First-principles data

TiTaMo4 in Amm2, no. 38 by rVV10 → density of states within about 0.2 eV of the Fermi energy 0.654 states/eV per atom
Pd3Sn2Sb2 in Cm, on the lattice of Ni3Sn2Sb2 by LAK → density of states within about 0.2 eV of the Fermi energy 0.289 states/eV per atom
MoW3 in P2/m, no. 10, on the lattice of TaW3 by r2SCAN+rVV10 → density of states within about 0.2 eV of the Fermi energy 0.426 states/eV per atom, ⟨v_F⟩ 7.903 10⁵ m/s
HfZr3TiN5 in Cm, no. 8, -1.2% uniaxial strain along [001] by PBE → density of states within about 0.2 eV of the Fermi energy 0.357 states/eV per atom
SnSiGe2 in R3m, no. 160, -1.6% uniaxial strain along [0001] by PBE → density of states within about 0.2 eV of the Fermi energy 0.052 states/eV per atom
monoclinic CoGe in C2/m, +3% shear strain between [010] and [100] by vdW-DF-cx → density of states within about 0.2 eV of the Fermi energy 0.587 states/eV per atom
B2 MgAg by PBEsol → density of states within about 0.2 eV of the Fermi energy 0.278 states/eV per atom
TaWSi4 in C2/m, no. 12, +1.5% uniaxial strain along [100] by PBE → density of states within about 0.2 eV of the Fermi energy 0.247 states/eV per atom, E_strain 4.187 meV atom⁻¹, σ_uniaxial (tensile > 0) 6.110 GPa
BiRuAl2Se6 in R3, no. 146, at 5 GPa by vdW-DF-cx → density of states within about 0.2 eV of the Fermi energy 0.492 states/eV per atom
Sr2RuSnO6 in I4/m, no. 87, -0.75% uniaxial strain along [110] by PBE (remark: not the ground state) → density of states within about 0.2 eV of the Fermi energy 0.446 states/eV per atom, spin polarisation near the Fermi level -99.72 %, maximum spin magnetic moment on a single atom 1.410 μB, E_strain 0.648 meV atom⁻¹, σ_uniaxial (tensile > 0) -1.445 GPa
WAs in I4_1md, no. 109 by PBE → density of states within about 0.2 eV of the Fermi energy 0.613 states/eV per atom, ⟨v_F⟩ 4.179 10⁵ m/s, VRH shear modulus G 80.81 GPa, VRH Young's modulus 213.8 GPa, C11 305.0 GPa, C12 177.4 GPa
HfZrTiS6 in P3m1 by PBEsol → density of states within about 0.2 eV of the Fermi energy 0.348 states/eV per atom